Crystal & Symmetry & System & Method & Lattice thermal conductivity within one 100 nm grain (a) [W/(m K)] & Lattice thermal conductivity within one 100 nm grain (b) [W/(m K)] & Lattice thermal conductivity within one 100 nm grain (c) [W/(m K)] \\
\hline
CrZrTaO$_{6}$ & P4$_{2}$nm & at 300 K & r2SCAN+U & 5.6 & 5.6 & 5.1 \\
As$_{2}$OS$_{2}$ & P1 & at 300 K & r2SCAN+rVV10 & 1.5 & 0.89 & 1.6 \\